{"compound": "CaAuZn2Ge", "space_group": "I4mm", "method": "r2SCAN meta-GGA", "density of states at the Fermi level with spin-orbit coupling [per eV per atom]": 0.29}
{"compound": "SrMg3Au", "space_group": "P21/m", "method": "r2SCAN meta-GGA", "elastic tensor component C44 [GPa]": 5.3, "elastic tensor component C55 [GPa]": 19.9, "elastic tensor component C66 [GPa]": 11.0, "elastic tensor component C15 [GPa]": -0.9, "elastic tensor component C25 [GPa]": 3.6, "elastic tensor component C35 [GPa]": -3.1}
{"compound": "Rh2SnAs", "space_group": "Pmn21", "method": "r2SCAN meta-GGA", "maximum ρλ over the transport axes [×10⁻¹⁶ Ω m²]": 70.3}
{"compound": "Li4Cu3AcF12", "space_group": "Im-3", "method": "r2SCAN+U", "principal EFG component V_zz at the Li site [×10²¹ V/m²]": 0.09, "asymmetry parameter η of the Li EFG tensor": 0.00, "absolute value of eQV_zz/h at the lithium nucleus [MHz]": 0.085, "highest pure quadrupole resonance frequency of lithium [MHz]": 0.042, "principal EFG component V_zz at the Cu site [×10²¹ V/m²]": -7.74, "asymmetry parameter η of the Cu EFG tensor": 0.28}
{"compound": "SrCa2YbSb2O", "space_group": "I4mm", "method": "r2SCAN+rVV10", "α_s (opaque sample) [%]": 72, "VLT (10 nm film) [%]": 60, "bandwidth of hyperbolic dispersion [eV]": 0.00, "avg. Im ε_inter for λ from 800 to 2500 nm": 2.9}
{"compound": "ScMo2O6", "space_group": "P21", "method": "r2SCAN+U", "elastic tensor component C46 [GPa]": -39.3}
{"compound": "HgBF4", "space_group": "C2/m", "method": "r2SCAN+rVV10", "electron band mass [mₑ]": 0.96}
{"compound": "BiPtScO6", "space_group": "P42nm", "method": "r2SCAN meta-GGA", "shortest Pt–O bond length [Å]": 1.99, "shortest Sc–O bond length [Å]": 2.08, "shortest Bi–O bond length [Å]": 2.12}
{"compound": "NaCu2MnCl6", "space_group": "C2/c", "method": "r2SCAN+U", "formation energy per atom [eV per atom]": -1.23}
{"compound": "C16H18S2", "space_group": "P-1", "method": "r2SCAN+rVV10", "electron band mass [mₑ]": 1.90}
{"compound": "PuNiAs", "space_group": "P63/mmc", "method": "r2SCAN meta-GGA", "interband part of Im ε(ω) at a photon energy of 0.5 eV": 20, "interband part of Im ε(ω) at a photon energy of 0.75 eV": 15, "interband part of Im ε(ω) at a photon energy of 1 eV": 26, "interband part of Im ε(ω) at a photon energy of 1.25 eV": 16, "interband part of Im ε(ω) at a photon energy of 1.5 eV": 23, "interband part of Im ε(ω) at a photon energy of 2 eV": 17}
{"compound": "V2W3Cr4", "space_group": "P-3m1", "method": "r2SCAN meta-GGA", "size of the spin moment per vanadium atom with spin-orbit interaction included [μ_B]": 0.86, "size of the spin moment per tungsten atom with spin-orbit interaction included [μ_B]": 0.27}
{"compound": "Ni2InGa2", "space_group": "P-3m1", "method": "r2SCAN meta-GGA", "density of states at the Fermi level [per eV per atom]": 0.30}
{"compound": "K2Li14Pb3O14", "space_group": "Immm", "method": "r2SCAN meta-GGA", "electron band mass [mₑ]": 0.60}
{"compound": "Ag3AsO4", "space_group": "C2/c", "method": "r2SCAN meta-GGA", "mean Bader basin volume V_Bader of Ag [Å³]": 18.7, "mean Bader basin volume V_Bader of As [Å³]": 7.7, "mean Bader basin volume V_Bader of O [Å³]": 13.4}
{"compound": "Ti6In2Ge", "space_group": "P-62m", "method": "r2SCAN meta-GGA", "shortest Ti–Ge bond length [Å]": 2.56, "shortest Ti–In bond length [Å]": 2.85}